First-principles data

formula & symmetry & theory & calculated Eg (direct) [eV] \\
\hline
Ba3SrTe4 & Pm-3m & HSE06@PBE & 2.182 \\